Compound, Symmetry, Case, Method, Result
Ti4Al3, P6/mmm, +3% shear strain between [1-100] and [0001], HISS, mean density of states in a window of roughly ±0.2 eV centred on EF 0.360 states/eV per atom; energy relative to the unstrained structure 5.001 meV per atom; shearing stress (τ) 3.339 GPa
indium gallium aluminum phosphide InGa2Al2P5, #160, -, HSE06, theoretical band gap Eg 1.93 eV
Mo-Pt compound MoPt2, #71, -3% axial strain along [010] at fixed cross-section, PET-OMAD-S (machine-learned potential), energy relative to the unstrained structure 18.62 meV per atom; uniaxial tensile stress (negative in compression) -13.79 GPa
strontium zinc oxide (SrZnO2), #166, biaxially strained by -1% in the (10-10) plane, r2SCAN+D4, energy relative to the unstrained structure 1.661 meV per atom; mean in-plane normal stress in the tension-positive convention -1.431 GPa